Computed values

Within HSE, antimony replacing gallium in GaN (charge +1, spin 1/2, about C3v symmetry, nucleus: N with 3 Ga at 1.97 Å and 1 Sb at 2.07 Å, 3.44 Å from the atom with the most spin, mean of 3 alike) is found to have a principal component of A(¹⁴N) with the smallest absolute value of 59.6 MHz, an intermediate-magnitude principal value of the ¹⁴N hyperfine tensor of 59.7 MHz, a ¹⁴N hyperfine A-tensor eigenvalue with the largest absolute value of 81.4 MHz and a part of the ¹⁴N hyperfine constant a_iso due to core-electron spin polarization of -6.06 MHz.

Within HSE, iron replacing silicon in β-Si3N4 [No. 176] (charge 0, spin 2, about Cs symmetry, nucleus: N with 2 Si at 1.73 to 1.74 Å and 1 Fe at 1.81 Å, 1.81 Å from the atom with the most spin) (remark: the ground state is unsure) is found to have a principal component of A(¹⁴N) with the smallest absolute value of -0.75 MHz, an intermediate-magnitude principal value of the ¹⁴N hyperfine tensor of 3.22 MHz, a ¹⁴N hyperfine A-tensor eigenvalue with the largest absolute value of -6.19 MHz and a part of the ¹⁴N hyperfine constant a_iso due to core-electron spin polarization of 0.52 MHz.

Phosphorus replacing aluminum in AlN (charge -3, spin 1/2, about C1 symmetry, nucleus: N with 4 Al at 1.85 to 1.94 Å, 3.07 Å from the atom with the most spin) was studied in HSE (remark: this charge is never the stable one), where its principal component of A(¹⁴N) with the smallest absolute value equals 13.9 MHz, its intermediate-magnitude principal value of the ¹⁴N hyperfine tensor equals 13.9 MHz, its ¹⁴N hyperfine A-tensor eigenvalue with the largest absolute value equals 19.6 MHz and its part of the ¹⁴N hyperfine constant a_iso due to core-electron spin polarization equals -1.52 MHz.

A silicon vacancy defect in Si2N2O [No. 36] (charge +1, spin 1/2, about C1 symmetry, nucleus: N with 2 N at 1.29 to 1.31 Å, part of the defect, 2.8 Å from the atom with the most spin) was studied in HSE (remark: the state is in doubt), where its principal component of A(¹⁴N) with the smallest absolute value equals 0.71 MHz, its intermediate-magnitude principal value of the ¹⁴N hyperfine tensor equals 0.77 MHz, its ¹⁴N hyperfine A-tensor eigenvalue with the largest absolute value equals 1.39 MHz and its part of the ¹⁴N hyperfine constant a_iso due to core-electron spin polarization equals 0.00 MHz.